{"formula": "cubic Ti-Fe-Ni-Al compound TiFeNiAl", "sg": "F-43m", "xc": "GGA-PBEsol", "density of states N(E) averaged over approximately E_F ± 0.4 eV [states/eV per atom]": 0.745, "spin polarization near the Fermi level [%]": 4.21, "largest on-site spin moment [μ_B]": 0.186}